DFT results

With HSE, we obtain for Li3FeHP2O8 (space group P-1) a largest absolute integrated magnetization in any Fe atomic sphere of 3.46 μ_B.
With r²SCAN+U, we obtain for TiF3 (titanium trifluoride) (space group C2/c) an absolute difference between majority- and minority-spin VBM energies of 4.54 eV and an onset of opposite-spin states above the bottom of the conduction band of 0.69 eV.
With r²SCAN, we obtain for YNiGe (space group Pnma) (remark: metallic, and in good metals electrons carry most of the heat) a carrier thermal conductivity at 300 K according to the Wiedemann–Franz law of 19 W/mK, a B/G of 1.77, a longitudinal wave velocity of 5.33 km/s, a transverse wave speed cT of 3.03 km/s, an average speed of sound of 3.37 km/s, a Debye temperature of 385 K and an amorphous limit of the lattice thermal conductivity of 0.94 W/mK.
Calculations on TlBaPaS4 (space group I4mm) with r²SCAN+rVV10 yield a computed smallest valence-to-conduction band separation at the same k-point of 1.76 eV and a computed Eg^SOC of 1.51 eV.
Calculations on CeRhSi2 (space group Cmcm) with r²SCAN yield an electric field gradient Vzz at Rh of -1.98 ×10²¹ V/m² and an EFG asymmetry parameter η at the Rh site of 0.68.
Calculations on Ni8Sn2Ge (space group Immm) with r²SCAN yield a Ni 3d contribution to N(EF) in states per eV per Ni atom of 0.60, a Sn 5s contribution to N(EF) in states per eV per Sn atom of 0.036, a Sn 5p contribution to N(EF) in states per eV per Sn atom of 0.28, a Ge 4s contribution to N(EF) in states per eV per Ge atom of 0.042 and a Ge 4p contribution to N(EF) in states per eV per Ge atom of 0.27.
Calculations on Cs2TlIrF6 (space group Fm-3m) with r²SCAN yield a closest Ir–F contact distance of 2.02 Å, a closest Tl–F contact distance of 2.62 Å and a closest Cs–F contact distance of 3.30 Å.
With r²SCAN, we obtain for PuCu2 (space group Imma) a largest sphere-integrated spin magnetisation of 4.90 μ_B.
Calculations on recoil-free γ-ray resonance absorption by ruthenium-99 in Y6RuIn3 (space group P21/m) with r²SCAN yield a δ(Ru) relative to metallic Ru of -0.04 mm/s, a nuclear quadrupole coupling constant of ruthenium of -0.60 mm/s, an electric field gradient Vzz at Ru of -7.74 ×10²¹ V/m² and an EFG asymmetry parameter η at the Ru site of 0.32.
With r²SCAN, we obtain for HoMoB4 (space group Pbam) an E_f of -0.70 eV/atom.
Calculations on Tm2O2(CN2) (space group P-3m1) with r²SCAN yield a B/G of 4.80, a longitudinal wave velocity of 4.97 km/s, a transverse wave speed cT of 2.01 km/s, an average speed of sound of 2.27 km/s, a Debye temperature of 286 K and an amorphous limit of the lattice thermal conductivity of 0.90 W/mK.
With r²SCAN, we obtain for CaCuSn3 (space group Cmmm) an electric field gradient Vzz at Ca of -0.53 ×10²¹ V/m², an EFG asymmetry parameter η at the Ca site of 0.32, an absolute value of the nuclear quadrupole coupling constant of calcium of 0.528 MHz, a max. NQR freq. (Ca) of 0.112 MHz, an electric field gradient Vzz at Cu of -1.89 ×10²¹ V/m² and an EFG asymmetry parameter η at the Cu site of 0.35.
With r²SCAN, we obtain for La2MgIr4As3 (space group P-4m2) a computed Eg^SOC of 0.00 eV.
Calculations on MgPt2P (space group Pnma) with r²SCAN yield a real part of the relative permittivity at 633 nm of 3.9 and an imaginary part of the dielectric function at 633 nm of 12.
Calculations on NiPdAs (space group Pnma) with r²SCAN yield an ε2 at 3 eV excluding the intraband (Drude) term of 11 and an ε2 at 5 eV excluding the intraband (Drude) term of 7.1.
Calculations on Mg2MoRh5B2 (space group P4/mbm) with r²SCAN yield an intraband plasma frequency of 3.61 eV, a vF,rms of 4.37 ×10⁵ m/s, a product of resistivity and mean free path of 18.0 ×10⁻¹⁶ Ω m², an ωp,min of 2.81 eV, a maximum plasma energy ħω_p of 4.82 eV and a ρ0λ along the best axis of 9.85 ×10⁻¹⁶ Ω m².
With r²SCAN, we obtain for Fe6Ga2C (space group P4/mmm) a gallium site moment of -0.04 μ_B and a carbon site moment of -0.04 μ_B.
With r²SCAN+rVV10, we obtain for SrBi3 (space group C2/m) a DOS at EF of 0.24 per eV per atom.
Calculations on Ce2Ru2Pb (space group Cmmm) with r²SCAN yield a (ρλ)_max (worst transport axis) of 48.6 ×10⁻¹⁶ Ω m².
With r²SCAN, we obtain for Y2CoPdC (space group P4/mmm) a net magnetic moment μ of 0.00 μB/atom.
With r²SCAN, we obtain for Pd3Zn2Al (space group P-3m1) a DOS at EF of 0.36 per eV per atom.
With r²SCAN, we obtain for MgScGaO4 (space group Imma) a non-SOC r2SCAN band gap of 3.63 eV.
Calculations on Ba2CuUS5 (space group Cmc21) with r²SCAN+rVV10 yield a hole effective mass along the a axis of 0.99 mₑ and an effective hole mass along the crystallographic c axis of 1.0 mₑ.
Calculations on MnThTe3 (space group Cmcm) with r²SCAN+rVV10 shifted to the HSE06 gap yield a computed onset–gap separation (E_onset − E_gap) of 0.87 eV, a lowest photon energy with direct absorption coefficient α_dir ≥ 10 μm⁻¹ of 2.00 eV, an absorption coefficient at 589 nm from direct transitions of 14 per μm and an ideal PCE at 0.5 μm absorber thickness (direct transitions only) of 10.5 %.